DFT results

1. TiSnO4 (I-4m2): rigid-ion Morse (force field) θD from elastic constants 549.0 K
2. LaYRu6B4 (P6/mmm): MACE-MPA-0 (machine-learned potential) θD from elastic constants 384.5 K
3. Ga5As4Sb (Cm): PBEsol θD from elastic constants 313.0 K
4. BaSrTiSnO6 (Pmmm): LDA θD from elastic constants 582.3 K
5. lithium orthosilicate (Li4SiO4) (Cmcm): rigid-ion Morse (force field) θD from elastic constants 684.6 K
6. In4P2AsSb (Pmm2): PET-OMat-S (machine-learned potential) θD from elastic constants 241.9 K
7. SnGe2Si2 (Cm): MACE-MPA-0 (machine-learned potential) θD from elastic constants 309.0 K
8. Si5C2Ge3 (Cm): MACE-MPA-0 (machine-learned potential) θD from elastic constants 398.8 K
9. Sr5Sb2PO12 (P-1): SevenNet-0 (machine-learned potential) θD from elastic constants 421.0 K
10. SnC2Si5 (Cm): MACE-MPA-0 (machine-learned potential) θD from elastic constants 485.1 K
11. InGaAlP3 (Imm2): SevenNet-l3i5 (machine-learned potential) θD from elastic constants 371.3 K
12. Sn3Si (P-4m2): MACE-MPA-0 (machine-learned potential) θD from elastic constants 176.3 K
13. Na4HF3 (Pm-3m): PBEsol θD from elastic constants 482.8 K
14. GaAl2N3 (Cmc2_1): MACE-MPA-0 (machine-learned potential) θD from elastic constants 756.6 K
15. Zr4C3N (Pm-3m): PBEsol θD from elastic constants 730.8 K
16. Na3Ag2Cl5 (C2/m): PBE θD from elastic constants 205.1 K
17. SnSiO4 (P2_1): SevenNet-0 (machine-learned potential) θD from elastic constants 343.0 K
18. BiSbSn2O7 (Imma): SevenNet-0 (machine-learned potential) θD from elastic constants 412.2 K
19. AlIn2GaAs2Sb2 (Pmm2): PBEsol (remark: doubtful) θD from elastic constants 247.2 K
20. RuPt3Ni2 (C2/m): SevenNet-0 (machine-learned potential) θD from elastic constants 263.2 K
21. Hf4Zr3IrSi8 (Pm): PET-OMat-S (machine-learned potential) θD from elastic constants 377.7 K
22. MgCdO2 (P4/mmm): PBE+D3 θD from elastic constants 491.1 K
23. Ca4In4SbAs3 (R3m): PET-OMAD-S (machine-learned potential) θD from elastic constants 271.7 K
24. CuAu-ordered Ga2AsP (P-4m2): GFN1-xTB (tight binding) θD from elastic constants 321.2 K